Simulation summary

Task: estimate the r2SCAN result for La$_{4}$PdGe$_{3}$ (Pmm2, #25).
Answer: magnetic moment per atom 0.1 μ_B/atom

Task: estimate the r2SCAN+rVV10 result for La$_{5}$Sb$_{4}$S (Immm, #71).
Answer: Bader volume averaged over La sites 24.2 Å3, Bader volume averaged over Sb sites 43.7 Å3 and Bader volume averaged over S sites 33.1 Å3

Task: estimate the r2SCAN result for La2IrO6 (P21/c).
Answer: n(O 2p) per atom summed over filled states 4.7 and occupied O 2p band center relative to the valence band maximum -2.59 eV

Q: What does r2SCAN give for NdY3S6 (P21/m) (remark: 4f levels left out)?
A: The hull distance is 0.0 meV/atom and the mass density is 4.21 g cm⁻³.

Q: What does r2SCAN give for Mg$_{3}$HfRh$_{4}$ (P4/mmm, #123)?
A: The ρλ product along the least favorable axis is 13.5 ×10⁻¹⁶ Ω m².

Q: What does r2SCAN give for Rb$_{3}$TcN$_{3}$ (P2$_{1}$/c, #14)?
A: The average electron effective mass is 3.30 m₀.

Task: estimate the r2SCAN result for ZrPdGa$_{2}$ (Cmcm, #63).
Answer: CIE 1976 lightness 76, CIELAB a* 1, CIELAB b* (+ yellow, − blue) 0.00 and C* value in CIELAB color space 1

Q: What does r2SCAN+U give for MgCoSnF$_{6}$ (P312, #149)?
A: The in-plane (ab) hole effective mass is 2.0 m₀ and the hole effective mass along the c axis is 1.8 m₀.

Q: What does r2SCAN give for Ru$_{2}$HfSi (Fm-3m, #225)?
A: The heat of formation is -0.8 eV per atom.

Task: estimate the r2SCAN+rVV10 result for La$_{5}$AgTe$_{4}$ (Immm, #71).
Answer: optical absorption per unit volume of a small spherical particle in water between 400 and 700 nm 19 μm²/μm³ and optical absorption per unit volume of a small spherical particle in water between 700 and 1350 nm 16 μm²/μm³

Q: What does r2SCAN give for Zr$_{4}$GeP$_{2}$ (Cmcm, #63)?
A: The minimum Zr–P interatomic distance is 2.52 angstrom and the minimum Zr–Ge interatomic distance is 2.70 angstrom.

Task: estimate the r2SCAN result for Ag$_{12}$Ga$_{3}$Sn (P4/mmm, #123).
Answer: ρλ product along the least favorable axis 11.6 ×10⁻¹⁶ Ω m²